Calculated properties

| formula | space group | system | theory | remark | me* [m0] |
|---|---|---|---|---|---|
| rock-salt RbH | Fm-3m | - | mBJ | - | 0.60 |
| ordered WSe0.25S1.75 | Cm | -1% biaxial strain parallel to (100) | optB88-vdW | doubtful | 0.52 |
| ordered Zr0.25Ti0.75O2 | Cm | under biaxial strain of +2.4% in the (100) plane, other dimensions fixed | LDA | - | 2.25 |
| Ga5AlP3As3 | Cm | - | LDA | - | 0.09 |
| magnesium aluminum hydride | - | nanosheet, isotropic in-plane strain of +1.5% | r2SCAN | - | 0.40 |
| K3MoBr6 | Fm-3m | - | PBE | doubtful | 1.79 |
| TiNbNO3 | P21 | - | SCAN | doubtful | 1.82 |
| ordered Sc0.5In0.5N | R-3m | - | PBE | - | 0.73 |
| paraelectric LN | R-3c | ε = +3% along [1-100], all other strain components zero | optB88-vdW | doubtful | 0.55 |
| SnWO5 | Cm | -0.75% biaxial strain parallel to (001) | r2SCAN | doubtful: the cell may not be fully relaxed | 1.74 |
| AlB7N8 | Cmm2 | ε = -3% along [001], all other strain components zero | PBE+D3(BJ) | - | 0.72 |
| Ga4AlP5 | Imm2 | -1.5% biaxial strain in the (010) plane, other dimensions held | PBE | - | 0.39 |